Computed values

Sn substituting for Al at the coincidence interface of Al-terminated θ-CuAl2(001) with two sheets of graphene (solute coverage of one atom per 1.08 nm², surface unit cells matched 3:20, relative rotation 15°, 3.5% and -0.4% strain on graphene) was studied in r²SCAN+rVV10 (remark: not checked against measurements; an idealized interface, with no sites tried inside the graphene), where its free surface segregation energy, bulk CuAl2 substitutional site → CuAl2 fracture surface (negative when surface-bound) equals -0.81 eV.

Within r²SCAN, Sn substituting for Cu at the coincidence interface of Al-terminated θ-CuAl2(001) with TiN(001) (one impurity atom per 0.72 nm², near-coincidence match of 1:4 surface cells, in-plane rotation 0°, misfit accommodated by straining TiN 0.3% and 0.3%) (remark: not checked against measurements; an idealized interface, with no sites tried inside the TiN) is found to have a free surface segregation energy, bulk CuAl2 substitutional site → CuAl2 fracture surface (negative when surface-bound) of -1.61 eV.

substitutional Ru on the Cu site at the coincidence-site interface of Al-terminated θ-CuAl2(001) and N-terminated WC-structured TaN(0001) (one impurity atom per 1.08 nm², near-coincidence match of 3:15 surface cells, in-plane rotation 15°, misfit accommodated by straining TaN 0.1% and -3.7%) was studied in r²SCAN (remark: not checked against measurements; an idealized interface, with no sites tried inside the TaN; the fracture surfaces are metastable; the conductor would break within itself first), where its free surface segregation energy, bulk CuAl2 substitutional site → CuAl2 fracture surface (negative when surface-bound) equals -0.68 eV.

Ti substituting for Cu at the coincidence interface of Al-terminated θ-CuAl2(001) with Ti(0001) (1.08 nm² of interface per solute atom, supercell with 3:15 surface cells, rotation angle 15°, in-plane strains in Ti of 0.1% and -3.6%) was studied in r²SCAN (remark: not checked against measurements; an idealized interface, with no sites tried inside the Ti; the partner has distorted; the host has moments that may be an artifact; the interface was relaxed in a higher electronic state; may depend strongly on the coverage; the conductor would break within itself first; the fracture surfaces are metastable), where its free-surface segregation energy of a solute on the Ti fracture surface relative to substitution in bulk CuAl2, negative if bound equals 0.12 eV.